{"formula": "ZrSnSe4", "case": "sheet", "xc": "DFT (PBEsol)", "average DOS within approximately ±0.2 eV of the Fermi level [states/eV per atom]": 0.201}
{"formula": "Cr2WMoN4", "sg": "Pmm2", "case": "+1.5% biaxial strain in the (001) plane, other dimensions held", "xc": "DFT (PBEsol)", "average DOS within approximately ±0.2 eV of the Fermi level [states/eV per atom]": 0.596, "spin polarization near E_F [%]": 17.50, "maximum local spin moment [μ_B]": 1.327, "E_strain [meV atom⁻¹]": 9.969, "mean biaxial stress (tension positive) [GPa]": 11.64}
{"formula": "Ge₂SbGaTe₅", "sg": "No. 156", "case": "(0001) biaxial strain, ε = +0.5%", "xc": "rev-vdW-DF2", "average DOS within approximately ±0.2 eV of the Fermi level [states/eV per atom]": 0.291, "E_strain [meV atom⁻¹]": 0.188, "mean biaxial stress (tension positive) [GPa]": 0.361}
{"formula": "Ni₄InSi", "sg": "No. 187", "xc": "DFT (PBEsol)", "average DOS within approximately ±0.2 eV of the Fermi level [states/eV per atom]": 0.575}